With r2SCAN, we obtain for Hf5AlSiC3 in R3m (remark: doubtful: it includes the strain energy of another functional's geometry) a formation energy per atom of -0.93 eV per atom.

With LDA, we obtain for RuNiCuAl3 in Amm2 a formation energy per atom of -0.57 eV per atom.

With PET-OMat-S (machine-learned potential), we obtain for In3AlN3As in Pm a formation energy per atom of -0.10 eV per atom.

Calculations on MoSi in P2_13 with LDA (remark: doubtful: it includes the strain energy of another functional's geometry) yield a formation energy per atom of -0.42 eV per atom.

Calculations on AlB3N4 in Imm2 with rev-vdW-DF2 yield a formation energy per atom of -0.98 eV per atom.

Calculations on CaPtZnGa in R3m with PBEsol yield a formation energy per atom of -0.62 eV per atom.

With MACE-MPA-0 (machine-learned potential), we obtain for ordered Ba0.5Sr0.5TaO3 in Amm2 a formation energy per atom of -2.81 eV per atom.

With PBE, we obtain for CuInO2 in P4mm a formation energy per atom of -0.68 eV per atom.

With PBE, we obtain for M23C6-type Mo2Cr21C6 a formation energy per atom of -0.09 eV per atom.

With RPBE, we obtain for WMoS6 in Amm2 (remark: doubtful: it includes the strain energy of another functional's geometry) a formation energy per atom of -0.12 eV per atom.

With PET-MAD-S 1.6+D3(BJ) (machine-learned potential), we obtain for CuAlTe2 in P3m1 a formation energy per atom of -0.32 eV per atom.

Calculations on Bi2InGaO6 in P-6m2 with PBEsol yield a formation energy per atom of -1.47 eV per atom.

With PBE, we obtain for NiSnN2 in P3m1 a formation energy per atom of 0.49 eV per atom.

Calculations on ordered Ta0.5Nb0.5N in P3m1 with PET-OMat-S (machine-learned potential) yield a formation energy per atom of -0.74 eV per atom.

Calculations on Ge2ZrNbO6 in Pmm2 with PBE (remark: doubtful: it includes the strain energy of another functional's geometry) yield a formation energy per atom of -2.05 eV per atom.

Calculations on MgSnZnO3 in P4mm with rev-vdW-DF2 yield a formation energy per atom of -1.67 eV per atom.

Calculations on Ti4AlN3 in P63/mmc with PBE yield a formation energy per atom of -1.47 eV per atom.

With MACE-MPA-0 (machine-learned potential), we obtain for MgCd2S2Se in P3m1 a formation energy per atom of -0.86 eV per atom.

Calculations on Ru4Co3 in R-3m with PBEsol yield a formation energy per atom of 0.20 eV per atom.

Experimentally, ZnS (phase not stated) has a formation enthalpy of -206 kJ/mol, or -1.07 eV/atom (298 K). Calculations on 15R-ZnS with PBE+D3 yield a formation energy per atom of -0.88 eV per atom.

Calculations on In3P2As in Cm (Cm ordered phase, 44% dissimilar pairs) with r2SCAN yield a formation energy per atom of -0.37 eV per atom.

Calculations on FePtMn2 in F-43m with WC (remark: doubtful: it includes the strain energy of another functional's geometry) yield a formation energy per atom of 0.05 eV per atom.

Calculations on ordered TaSi0.5Ge1.5 in Amm2 with RPBE yield a formation energy per atom of -0.15 eV per atom.

Calculations on SnGeSb4S8 in Cm with PBE (remark: doubtful: it includes the strain energy of another functional's geometry) yield a formation energy per atom of -0.20 eV per atom.